crystal; symmetry; case; functional; result
BeGeN2; Pna21, #33; temperature: 300, carriers: holes, doping: 19; AMSET in r2SCAN with spin-orbit coupling; "AMSET-calculated hole mobility μh at 300 K 119 cm²/(V s); thermoelectric power from AMSET for 10¹⁹ holes/cm³ at 300 K 362 μV K⁻¹"
Al4SnSb2Te; I-42m; -; AMSET without the carriers' screening of phonons (r2SCAN's bands fitted to HSE06's, with spin-orbit coupling); "AMSET-calculated hole mobility μh at 300 K 302 cm²/(V s); peak thermoelectric power factor (PF) for holes calculated with AMSET at 300 K 17.8 μW/(cm K²); thermoelectric power from AMSET for 10¹⁹ holes/cm³ at 300 K 264 μV K⁻¹; figure of merit zT at 300 K and optimal hole doping, using an assumed value of κl 0.40; AMSET-calculated p-type mobility at 300 K along the axis with the second-highest mobility 299 cm²/(V s); Fröhlich scattering rate for holes in the pristine material at 300 K 10.6 per ps"
SiSe2; P42/nmc, #137; temperature: 300, carriers: holes, doping: 19; AMSET in r2SCAN with spin-orbit coupling; "AMSET-calculated hole mobility μh at 300 K 39 cm²/(V s); thermoelectric power from AMSET for 10¹⁹ holes/cm³ at 300 K 466 μV K⁻¹; peak thermoelectric power factor (PF) for holes calculated with AMSET at 300 K 41.1 μW/(cm K²)"
Sn2O3; R-3; temperature: 300, carriers: holes, doping: 19; AMSET in r2SCAN with spin-orbit coupling; "AMSET-calculated hole mobility μh at 300 K 40 cm²/(V s); thermoelectric power from AMSET for 10¹⁹ holes/cm³ at 300 K 240 μV K⁻¹; peak thermoelectric power factor (PF) for holes calculated with AMSET at 300 K 4.6 μW/(cm K²)"